{"compound": "amorphous Si3N4 with 4.3 F and 4.3 NH per nm²", "system": "etch step (*N)SiF3 + Cl(g) → *N• + SiClF3(g) (Cl• breaking the last Si-N back bond, from the Si side; once the site has reacted with 2 HF), at a site where one Si atom starts bonded to F at 1.57, F at 1.58, F at 1.58, N at 1.67 Å, 1.16 nm² cell", "method": "transition-state theory on HSE06-D3(BJ)//r2SCAN+rVV10", "remark": "this method missed its lab check on barriers; a higher saddle may lie on the way; its edge-sharing tetrahedra may be unusually reactive; one patch of a glass that a learned potential made; one site of one small amorphous model; semilocal DFT tends to lower or remove radicals' barriers; the products lie above the transition state; the surface is metastable, as it has a lower form", "base-10 logarithm of the forward rate constant in s⁻¹ at 25 °C, with the adsorbed state as the initial state": -7.4, "base-10 logarithm of the forward rate constant in s⁻¹ at 250 °C, with the adsorbed state as the initial state": 1.2, "base-10 logarithm of the forward rate constant in s⁻¹ at 600 °C, with the adsorbed state as the initial state": 5.9}